Calculated properties

With r2SCAN, we obtain for tetragonal Sc₃Ni₂Cu in P4/mmm, no. 123 an interband ε2 at 3 eV of 9.1 and an interband ε2 at 5 eV of 9.2.
With r2SCAN, we obtain for monoclinic Y₄BiSeS₂ in P2/m, no. 10 a ΔHf of -1.9 eV atom⁻¹.